Calculated properties

compound & space group & functional & formation energy from the elements [eV per atom] \\
\hline
NaLiF2 & Pnma & DFT (r2SCAN) & -3.02 \\
BiTi6S13Cl & P3 & HSE06+D3 & -1.30 \\
ordered Ba0.2Ca0.8Te & P63/mmc & r2SCAN+rVV10 & -1.94 \\
K2BiPaO6 & Fm-3m & DFT (PBEsol) & -2.21 \\
Zn3MoN4 & Pmn21 & hybrid DFT (HSE06) & -0.23 \\
RbLaGeSeS3 & P21 & r2SCAN+rVV10 & -1.51 \\
Mn5Si3O12 & I41/acd & r2SCAN+U & -2.50 \\
KPt2In2 & I4/mmm & r2SCAN+rVV10 & -0.42 \\